Simulation summary

Calculations on MgHgIn4S8 (space group F-43m) with r2SCAN meta-GGA yield a volume of 23.0 Å³/atom.